r²SCAN predicts that a neutral Y vacancy in YSc3Ni4 in R-3m (32-atom cell) has a density of states within about 0.4 eV of the Fermi energy of 0.660 states/eV per atom.
HSE12s gives hexagonal Cr3 Si1 Zr2 in P6_3/mmc a density of states within about 0.4 eV of the Fermi energy of 0.688 states/eV per atom.
PBEsol gives a neutral B-on-Pd antisite in tetragonal B1 Mg1 Pd1 Rh2 in P4/mmm (30-atom cell) a density of states within about 0.4 eV of the Fermi energy of 0.635 states/eV per atom.
PBEsol gives substitutional Zr on the Hf site in tetragonal Cu1 Hf1 Ni2 in I4/mmm (1 in 8) a density of states within about 0.4 eV of the Fermi energy of 0.403 states/eV per atom.
BEEF-vdW predicts that Ti3C2O in C2/m has a density of states within about 0.4 eV of the Fermi energy of 0.356 states/eV per atom.
HSE06 gives trigonal La3 P2 S1 in P-3m1 (remark: doubtful) a density of states within about 0.4 eV of the Fermi energy of 0.270 states/eV per atom.
HSE06 gives hexagonal Al2 Ca1 Cu4 Hf1 in P-6m2 a density of states within about 0.4 eV of the Fermi energy of 0.329 states/eV per atom.
HSE06 predicts that a neutral Au vacancy in ScPtAu in I4mm (27-atom cell) has a density of states within about 0.4 eV of the Fermi energy of 0.410 states/eV per atom.